tetragonal BiPt₉Hf₂ in P4/mmm | r²SCAN | 450 nm reflectance 58 % | 550 nm reflectance 57 % | 633 nm reflectance 58 % | 650 nm reflectance 57 %
orthorhombic MoW₂Ta in Pmmm | r²SCAN | 450 nm reflectance 53 % | 550 nm reflectance 53 % | 633 nm reflectance 58 % | 650 nm reflectance 59 %
tetragonal MnNdGe in P4/nmm | r²SCAN | 450 nm reflectance 45 % | 550 nm reflectance 48 % | 633 nm reflectance 51 % | 650 nm reflectance 51 %
rhombohedral SnY₂As in R3̄m | r2SCAN+rVV10 | 450 nm reflectance 40 % | 550 nm reflectance 41 % | 633 nm reflectance 39 % | 650 nm reflectance 41 %
FrRb2As in Cmcm | r2SCAN+rVV10 | 450 nm reflectance 25 % | 550 nm reflectance 23 % | 633 nm reflectance 28 % | 650 nm reflectance 28 %
orthorhombic Sc₃Ge₇ in Cmmm | r²SCAN | 450 nm reflectance 64 % | 550 nm reflectance 63 % | 633 nm reflectance 68 % | 650 nm reflectance 68 %
tetragonal In₃NiLa in I4mm | r²SCAN | 450 nm reflectance 50 % | 550 nm reflectance 52 % | 633 nm reflectance 52 % | 650 nm reflectance 51 %
orthorhombic Ta₂ZrP in Cmcm | r²SCAN | 450 nm reflectance 49 % | 550 nm reflectance 50 % | 633 nm reflectance 54 % | 650 nm reflectance 54 %
Sc2Ru3Al in Cmmm | r²SCAN | 450 nm reflectance 40 % | 550 nm reflectance 34 % | 633 nm reflectance 45 % | 650 nm reflectance 48 %
orthorhombic Au₃PdCa in Cmcm | r²SCAN | 450 nm reflectance 51 % | 550 nm reflectance 54 % | 633 nm reflectance 58 % | 650 nm reflectance 59 %
orthorhombic Bi₂Pd₈Sc in Immm | r²SCAN | 450 nm reflectance 53 % | 550 nm reflectance 57 % | 633 nm reflectance 59 % | 650 nm reflectance 59 %
NbW4Mo3 in Pmmm | r²SCAN | 450 nm reflectance 56 % | 550 nm reflectance 56 % | 633 nm reflectance 59 % | 650 nm reflectance 60 %
tetragonal Cu₂SiTe₄ in I4̄2m | r2SCAN+rVV10 | 450 nm reflectance 20 % | 550 nm reflectance 18 % | 633 nm reflectance 13 % | 650 nm reflectance 13 %
orthorhombic ordered BaMg₀.₅Zn₁.₅ in Cmcm | r²SCAN | 450 nm reflectance 52 % | 550 nm reflectance 59 % | 633 nm reflectance 56 % | 650 nm reflectance 56 %
cubic RhRuMnSb in F4̄3m | r²SCAN | 450 nm reflectance 46 % | 550 nm reflectance 43 % | 633 nm reflectance 47 % | 650 nm reflectance 47 %
orthorhombic LaGe₅ in Immm | r²SCAN | 450 nm reflectance 65 % | 550 nm reflectance 67 % | 633 nm reflectance 66 % | 650 nm reflectance 66 %